When tetragonal AgLuS$_{2}$ (I4$_{1}$md, tetragonal) is calculated with PBE, the volume is 21.4 Å³/atom.
When ilmenite-type LiAsO3 (R-3) is calculated with HSE06, the theoretical band gap is 5.91 eV.
When orthorhombic Mg$_{2}$In$_{2}$Se$_{5}$ (Imm2, orthorhombic) is calculated with r2SCAN+rVV10, the formation energy is -0.99 eV/atom.
When perovskite TlMnO$_{3}$ is calculated with r2SCAN+U, the volume is 11.6 Å³/atom.
We ran r²SCAN on tetragonal LaPt$_{2}$Si$_{2}$ (I4/mmm, tetragonal) and found that its density is 10.40 g/cm³, its cohesive energy is 6.06 eV/atom and its states at Fermi level is 0.357 per eV per atom.
We ran r2SCAN+U on monoclinic Mn$_{3}$F$_{7}$ (Cc, monoclinic) and found that its largest atomic moment is 4.13 μB, its magnetisation is 0.00 T and its lead of parallel spins over the best other order is -7 meV per magnetic atom.
We ran HSEsol on orthorhombic rubidium disulfide (Immm, orthorhombic) and found that its formation energy is -1.02 eV/atom.
We ran r²SCAN on monoclinic Dy$_{2}$OS$_{2}$ (P2$_{1}$/c, monoclinic) and found that its formation energy is -2.98 eV/atom.
When rhombohedral Tl$_{4}$Ba$_{3}$V$_{4}$O$_{15}$ (R-3m, rhombohedral) is calculated with r2SCAN+U, the theoretical least direct gap is 2.70 eV.
We ran r²SCAN on orthorhombic ThSCl (Pmmn, orthorhombic) and found that its net magnetic moment is 0.00 μB/atom.
We ran HSE06 on Zn4MnSe5 (Cm) and found that its theoretical band gap is 2.53 eV.
We ran r²SCAN on FeBe3 (Pmmn) and found that its largest atomic moment is 1.14 μB, its magnetisation is 0.00 T, its size of the spin polarisation at Fermi level is 0.0 % and its lead of parallel spins over the best other order is -77 meV per magnetic atom.